DFT results

hexagonal BaHIS (P6_3mc, #186) by HSE06 -> CBM effective mass 0.72 mₑ
monoclinic C6H10S6 (C2, #5), pressure: 6 GPa by r2SCAN+D3(BJ) -> CBM effective mass 1.47 mₑ
cubic Ba2BiO6P (Fm-3m, #225) by rMS-RPBEl (remark: doubtful) -> CBM effective mass 0.40 mₑ
monoclinic C6H6S6 (P2_1/c, #14), [010] axis strained uniaxially by +2.4% by rVV10 -> CBM effective mass 1.54 mₑ
monoclinic C12H6N2O2S (P2_1/c, #14), pressure: 2 GPa by LDA -> CBM effective mass 3.76 mₑ
C2H6Hg2O6S2 (C2/c), at 4.5 GPa by LDA -> CBM effective mass 0.62 mₑ
monoclinic InLaO4Rb2 (P2/m, #10), keeping the Rb2LaYO4 lattice by mBJ -> CBM effective mass 0.47 mₑ
monoclinic C7H6N2 (P2_1, #4), pressure: 1.5 GPa by HSE06+D3 -> CBM effective mass 2.61 mₑ
Cd4HgSTe4 (Cm) by PBEsol (remark: doubtful: the gap is so narrow that the bands may be inverted) -> CBM effective mass 0.03 mₑ
triclinic C16H11BrO (P1, #1) by LDA (remark: doubtful) -> CBM effective mass 6.63 mₑ
monoclinic Al8AsN2P3Sb2 (C2, #5) by SCAN (remark: doubtful) -> CBM effective mass 0.24 mₑ
trigonal O6SrTeW (P3, #143), keeping the BaTeWO6 lattice by MS2 -> CBM effective mass 1.79 mₑ
SrS3 (Aea2), -2.4% biaxial strain in the (001) plane by r²SCAN (remark: doubtful: two programs disagree under PBEsol) -> CBM effective mass 0.79 mₑ
triclinic C12H12N2Te2 (P-1, #2), pressure: 4 GPa by r2SCAN+rVV10 -> CBM effective mass 0.75 mₑ
orthorhombic Br2I2Ti (Cmmm, #65), under +3.6% shear between [001] and [100] by HSE06+D3 (remark: doubtful) -> CBM effective mass 0.67 mₑ
rhombohedral CdTe (R-3m, #166) by HSE06+D3(BJ) -> CBM effective mass 0.16 mₑ [experiment: CdTe (phase not stated): electron mass = 0.096 m_e (zone-centre band edge, estimated for 0 K)]
rhombohedral Ba2I6Sn (R-3m, #166), keeping the Sr2SnI6 lattice by rev-vdW-DF2 -> CBM effective mass 0.40 mₑ
C4H9NO2Se (P-1), +1% uniaxial strain along [010] by r2SCAN+D3(BJ) (remark: doubtful) -> CBM effective mass 2.12 mₑ
monoclinic BaO7Ti2Zr (C2, #5) by mBJ -> CBM effective mass 2.12 mₑ
orthorhombic BiOSbSe2 (Cmc2_1, #36) by WC -> CBM effective mass 0.39 mₑ
orthorhombic ordered In0.5Al0.5As0.75Sb0.25 (Fmm2, #42) by HSE03 -> CBM effective mass 0.08 mₑ
triclinic AlAs2In5P4 (P1, #1), biaxially strained by +0.5% in the (010) plane by PBEsol -> CBM effective mass 0.05 mₑ
triclinic ordered Hf0.125Ti0.875O2 (P1, #1), uniaxial strain ∥ [001]: +2%, transverse dimensions constant by GFN1-xTB (tight binding) (remark: doubtful) -> CBM effective mass 3.46 mₑ
A-type Y2O3 (P-3m1), -1% uniaxial strain along [11-20] by PBEsol -> CBM effective mass 0.77 mₑ